Simulation summary

Crystal; Space group; System; Functional; Remark; Top optical phonon [cm-1]
triclinic LaSeO3F; P-1, No. 2; -; DFT-r2SCAN; without LO-TO splitting; 845
orthorhombic La3CuGe3; Imm2, No. 44; -1% isotropic strain within the (001) plane; DFT-r2SCAN; without LO-TO splitting; 236
YCu2Al3; P6/mmm; +4.5% shear strain between [0001] and [11-20]; DFT-PBEsol; without LO-TO splitting; 472
RbNaZn2P2; P-3m1; -; PET-OMat-S (machine-learned potential); without LO-TO splitting; 311